DFT results

At the HSE06 level, Tl$_4$Cr$_2$F$_2$ICl$_5$ (No. 12) (remark: doubtful) shows a calculated band gap of 1.02 eV.

According to HSE06, rock-salt CaO (No. 225) has a calculated band gap of 5.31 eV. Experimentally, it has a band gap of 6.9 eV (direct, optical).

According to TASK, AuAlClBr3 (P1) has a calculated band gap of 3.95 eV.

According to rVV10, a nanosheet of ZrS$_2$I$_2$ (No. 12) (1 layer) has a calculated band gap of 1.47 eV.

According to HISS, the yttrium oxide YO$_2$ (No. 12) has a calculated band gap of 6.56 eV.

According to PBEsol0, the indium aluminum gallium selenide InAlGaSe$_3$ (No. 8) has a calculated band gap of 2.39 eV.

At the PBEsol level, the (101) surface of CaCoF4 (I41/a) (9.4 Å film) shows a calculated band gap of 0.69 eV.

According to r2SCAN, the Mo-Pd compound MoPd$_2$ (No. 63) has a calculated band gap of 0.00 eV.

According to SCAN+rVV10, Hf4PtS10 (C2/m) has a calculated band gap of 1.44 eV.

At the PBEsol+DMFT level, Mn$_6$SiGeC$_2$ (No. 121) shows a calculated band gap of 0.00 eV.

At the HSE06 level, the (110) surface of SrBiO$_2$Br (No. 11) (10.8 Å film) shows a calculated band gap of 4.27 eV.

According to HSE06, the (110) surface of Mg4In2N (I41/amd) (7.7 Å film) has a calculated band gap of 0.00 eV.

According to vdW-DF-cx, the Zr-Mn-Bi compound Zr$_6$MnBi$_2$ (No. 189) has a calculated band gap of 0.00 eV.

According to PBEsol, the (010) surface of strontium silicide Sr$_5$Si$_4$ (No. 12) (9.6 Å film) has a calculated band gap of 0.00 eV.

According to HSE03, the (0001) surface of La-Zn-In compound La$_4$Zn$_2$In (No. 166) (8.4 Å film) has a calculated band gap of 0.00 eV.

According to r2SCAN, Mg3ScAlSiO8 (Cm) has a calculated band gap of 3.91 eV.

According to HISS, the (10$\bar{1}$0) surface of C14 Be$_2$Re (3.8 Å film) has a calculated band gap of 0.00 eV.

According to HSE06, the (110) surface of aluminum vanadium oxide AlVO$_4$ (No. 63) (9.1 Å film) has a calculated band gap of 2.87 eV.

According to rev-vdW-DF2, a nanosheet of Ge$_2$SeTe (No. 160) (3 layers) has a calculated band gap of 0.00 eV.

At the HSE06 level, a slab cut parallel to the (100) plane of scandium gallium oxide Sc$_4$Ga$_2$O (about 8 Å thick (on the ordered crystal's own axes), with Y for the outermost Sc) shows a calculated band gap of 0.00 eV.

At the HSE06 level, the (110) surface of Ti-Mn-Al compound TiMnAl$_2$ (No. 123) (3.9 Å film) shows a calculated band gap of 0.00 eV.

According to TASK, the (100) surface of strontium calcium antimonide SrCaSb (No. 139) (9.7 Å film) has a calculated band gap of 0.42 eV.

At the PBEsol+DMFT level, ZrNbW4Cr2N4 (I4mm) shows a calculated band gap of 0.00 eV.

According to BEEF-vdW, the (10$\bar{1}$1) surface of Fe-Co compound Fe$_4$Co$_3$ (No. 166) (10.1 Å film) has a calculated band gap of 0.00 eV.

According to LDA, SrCaNH (No. 74) has a calculated band gap of 1.30 eV.

According to HISS, the Ba-Pt-Ga compound BaPt$_2$Ga$_2$ (No. 129) has a calculated band gap of 0.00 eV.

According to HISS, the (100) surface of GaAlNAs (Pmn21) (5.2 Å film) has a calculated band gap of 1.86 eV.

According to vdW-DF3-opt2, the Sr-Ca-Au compound SrCa$_2$Au (No. 99) has a calculated band gap of 0.00 eV.

According to HSE06, the (10$\bar{1}$1) surface of W-Ni compound W$_6$Ni$_7$ (No. 166) (12.1 Å film) has a calculated band gap of 0.00 eV.

At the HSE06 level, the (010) surface of Nb-W-Mo compound NbW$_3$Mo$_8$ (No. 65) (9.4 Å film) shows a calculated band gap of 0.00 eV.

According to HSE06, the (001) surface of MgSi$_2$O$_5$ (No. 63) (19.2 Å film) has a calculated band gap of 5.29 eV.

According to r2SCAN, VSeSN$_3$Cl$_2$ (No. 2) has a calculated band gap of 0.88 eV.